Simulation summary

* beta-Ga2O3, Vac_O–C_O pair, O sites: CN = 4 to Ga, d_avg = 2.01 Å, and CN = 3 to Ga, d_avg = 1.87 Å, M = 1 μB (q = +3), 0 μB (q = +2): DD-r2SCAN (remark: one charge is never the lowest (negative U); the pair isn't bound at some charges; the host also self-traps holes; from an extrapolated curve; such barriers missed their lab check, and real ones can be far lower) classical capture barrier from the configuration-coordinate curves (hole capture at charge +2) 0.10 eV
* Al7BN8 (Cm, No. 8), Cd_B, alloy with ordered site occupancies: DD-RSH-CAM (remark: a charge may not be stable; a further charge may be stable; this method missed its lab check) highest stable charge 1 e
* pristine InP (110) facet, surface In atom (bonded to 3 P, and to F of the adsorbate; 0.4 Å below the adsorbate-free surface's top heavy atom; one of 2 alike) beside reacted SF6 (split into F3S (with no bond to the surface), 2 × F (on In) and F (on P)), surface coverage 0.68 nm⁻²: r2SCAN+rVV10 (remark: other products may be lower) shortest bond length In-P 2.50 Å, longest bond length In-P 2.59 Å, bond length In-F (to the adsorbate) 2.12 Å
* reactant complex of the gas-phase abstraction Ir(acac)3 + H → Ir(CH3C(O)CHC(CH2)O)(acac)2 + H2, doublet; acac: acetylacetonate: ωB97M-V//ωB97X-D3(BJ) (remark: not checked against measurements) enthalpy at 298 K relative to the separated reactants -0.1 kJ/mol
* chlorine interstitial (Cl_i) in amorphous In-Zn oxide with In:Zn = 2:1, site where it sits as a chloride ion in charge state -1, Cl bonded to Zn at 2.23 Å and In at 2.79 Å, EF at the CBM, relative to ½Cl2: HSE06 (relaxed in HSE06) (remark: a learned potential made the glass; not checked against measurements; one site in one model) formation energy (charge -1) -0.45 eV
* α-BeO, B_Be, charge -3, C1 symmetry, local vibrational mode: the only one, mainly a stretch of O-B: r²SCAN (remark: its lab check passed, but had no case like this) harmonic wavenumber 1342 cm-1, harmonic wavenumber (¹⁰B in place of ¹¹B at the defect's B) 1380 cm-1, harmonic wavenumber (¹⁸O in place of ¹⁶O at an O 1.37 Å from the defect's B) 1317 cm-1
* gaseous PH(NEt2)2, name: bis(diethylamino)phosphine: binary-encounter-Bethe (BEB) theory on G0W0 levels//ωB97X-D3(BJ) (remark: this method missed its lab check) peak total electron-impact ionization cross section 33.0 Å²
* fluorinated α-Al2O3(0001) with 15.3×10¹⁴ F/cm², ligand transfer F* + Al(C2H5)3 → C2H5* + AlF(C2H5)2, which hands C2H5 to a top Al atom (originally bonded to 3 O and 3 F), 1.37 nm^2 surface supercell: r2SCAN+rVV10 (remark: not checked against measurements; a surface atom is also pulled from its site; the product has a lower form) reaction energy (from the separated reactants to the separated products) 2.17 eV, desorption energy of the gaseous product 1.89 eV